Computed values

| Compound | Symmetry | Case | Functional | Remark | Result |
|---|---|---|---|---|---|
| TaW<sub>2</sub>SnS<sub>8</sub> | - | sheet | HSE12s | - | electronic density of states near the Fermi level (within about 0.4 eV) 0.227 states/eV per atom |
| Y<sub>2</sub>GaSi<sub>2</sub> | P4/mbm, No. 127 | neutral gallium vacancy (V<sub>Ga</sub>), supercell of 30 atoms | r²SCAN+SOC | - | electronic density of states near the Fermi level (within about 0.4 eV) 0.338 states/eV per atom |
| W<sub>2</sub>P<sub>3</sub> | C2/m, No. 12 | arsenic replacing phosphorus (As<sub>P</sub>) (site 1 of 3), 1 of 18 replaced | r2SCAN | - | electronic density of states near the Fermi level (within about 0.4 eV) 0.328 states/eV per atom |
| Cu<sub>2</sub>C<sub>3</sub>S<sub>3</sub> | P-1, No. 2 | germanium replacing carbon (Ge<sub>C</sub>) (site 3 of 3), 1 of 12 replaced | r2SCAN | doubtful: the average over energy may be far from the value at the Fermi level itself, and can even change the other way | electronic density of states near the Fermi level (within about 0.4 eV) 0.217 states/eV per atom |
| InGa<sub>2</sub> | Fd-3m, No. 227 | lead replacing indium (Pb<sub>In</sub>), 1 of 8 replaced | AM05 | doubtful | electronic density of states near the Fermi level (within about 0.4 eV) 0.476 states/eV per atom |
| HfTaSe<sub>3</sub>Te | P3m1, No. 156 | - | vdW-DF2 | - | electronic density of states near the Fermi level (within about 0.4 eV) 0.386 states/eV per atom |
| dititanium trisulfide | P-31c, No. 163 | neutral titanium vacancy (V<sub>Ti</sub>) (site 1 of 3), supercell of 40 atoms | GFN1-xTB (tight binding) | - | electronic density of states near the Fermi level (within about 0.4 eV) 2.291 states/eV per atom |
| CrCuAl<sub>2</sub> | P4/mmm, No. 123 | vanadium replacing chromium, 1 of 8 replaced | r2SCAN | doubtful: it relaxed to a cell whose proportions differ from the given one's by over 8% | electronic density of states near the Fermi level (within about 0.4 eV) 0.456 states/eV per atom; spin polarisation in the vicinity of the Fermi level 14.08 %; total spin magnetic moment of the cell 19.94 Bohr magnetons; largest local spin magnetic moment μ<sub>spin</sub> 2.851 Bohr magnetons |
| NbRh | P2/m, No. 10 | cobalt replacing rhodium (Co<sub>Rh</sub>) (site 2 of 2), 1 of 12 replaced | OFR2 | - | electronic density of states near the Fermi level (within about 0.4 eV) 0.960 states/eV per atom |
| CrRh<sub>3</sub> | Pm-3m, No. 221 | vanadium replacing chromium, 1 of 8 replaced | HSE06 | - | electronic density of states near the Fermi level (within about 0.4 eV) 0.761 states/eV per atom; spin polarisation in the vicinity of the Fermi level 20.32 %; total spin magnetic moment of the cell 16.27 Bohr magnetons; largest local spin magnetic moment μ<sub>spin</sub> 3.387 Bohr magnetons |
| Hf<sub>5</sub>S<sub>3</sub>Se<sub>5</sub>Te<sub>2</sub> | P3m1, No. 156 | neutral sulfur antisite on the selenium site (S<sub>Se</sub>) (site 5 of 5), supercell of 45 atoms | r²SCAN+rVV10 | - | electronic density of states near the Fermi level (within about 0.4 eV) 0.203 states/eV per atom |
| MnGaGe | P4/nmm, No. 129 | cadmium replacing germanium (Cd<sub>Ge</sub>), 1 of 8 replaced | PBEsol | - | electronic density of states near the Fermi level (within about 0.4 eV) 0.514 states/eV per atom; spin polarisation in the vicinity of the Fermi level -27.95 %; total spin magnetic moment of the cell 14.81 Bohr magnetons; largest local spin magnetic moment μ<sub>spin</sub> 1.952 Bohr magnetons |